Formula & Case & Functional & Remark & Result \\
\hline
one H$_2$ molecule on free-standing trigonal-prismatic (1H) monolayer MoS$_2$ with a vacancy cluster of one Mo and all six surrounding S & at the transition state for passing through & r2SCAN+rVV10 & the gas bonds to the opening on its way, and may stay there; the molecule splits and forms again on the way; the molecule can also react with the sheet & harmonic wavenumber of the guest with the sheet held still (highest mode) 4105 cm-1; harmonic wavenumber of the guest with the sheet held still (2nd highest mode) 500 cm-1; harmonic wavenumber of the guest with the sheet held still (3rd highest mode) 437 cm-1; harmonic wavenumber of the guest with the sheet held still (4th highest mode) 211 cm-1; imaginary wavenumber along the path with the sheet held still 359 cm-1 \\
one Ne atom on free-standing pristine monolayer InSe & at the transition state for passing through & r2SCAN+rVV10 & - & harmonic wavenumber of the guest with the sheet held still (highest mode) 334 cm-1; harmonic wavenumber of the guest with the sheet held still (2nd highest mode) 327 cm-1; imaginary wavenumber along the path with the sheet held still 165 cm-1 \\